DFT results

[MACE-MPA-0 (machine-learned potential)] CaCr4MgO8 in No. 216 (remark: not the ground state): transverse speed of sound in a polycrystal = 3.565 km/s, elastic Debye temperature = 527.2 K
[MACE-MPA-0 (machine-learned potential)] Fe3NiAsP in Pmn21: transverse speed of sound in a polycrystal = 2.496 km/s, elastic Debye temperature = 367.1 K
[PET-OMAD-S (machine-learned potential)] ordered Sc0.6Al0.3Ga0.1N in No. 38: transverse speed of sound in a polycrystal = 5.974 km/s, elastic Debye temperature = 903.0 K
[MACE-MPA-0 (machine-learned potential)] Mo2TaW2Y in No. 44: transverse speed of sound in a polycrystal = 2.212 km/s, elastic Debye temperature = 280.4 K
[MACE-MPA-0 (machine-learned potential)] PdPt3 in No. 221: transverse speed of sound in a polycrystal = 1.764 km/s, elastic Debye temperature = 237.7 K
[PET-OMAD-S (machine-learned potential)] ordered Ga0.5In0.5As0.75Sb0.25 in No. 25: transverse speed of sound in a polycrystal = 2.181 km/s, elastic Debye temperature = 242.0 K
[SevenNet-l3i5 (machine-learned potential)] Ge4Si2W3 in No. 42: transverse speed of sound in a polycrystal = 2.869 km/s, elastic Debye temperature = 388.8 K
[PET-OMat-S (machine-learned potential)] Cd6SSeTe4 in No. 8: transverse speed of sound in a polycrystal = 1.614 km/s, elastic Debye temperature = 167.5 K